{"compound": "LuZr₅Ge₄", "space_group": "No. 83", "method": "r2SCAN meta-GGA", "compression modulus [GPa]": 120}
{"compound": "Sr₁₆Ge₇O₂₉(CO₃)", "space_group": "No. 1", "system": "spin-paired calculation", "method": "r2SCANh", "formation energy from the elements [eV atom⁻¹]": -2.7}
{"compound": "Sb4Se3S3", "space_group": "Pmc21", "system": "Pd on Sb's site", "method": "the study of a defect (r2SCAN+rVV10, along one configuration coordinate)", "defect luminescence FWHM at 300 K [eV]": 0.33, "HR factor of the defect": 25.4}
{"compound": "Ge₂AsTe₆", "space_group": "No. 15", "method": "r2SCAN+rVV10", "volume [Å3/atom]": 28}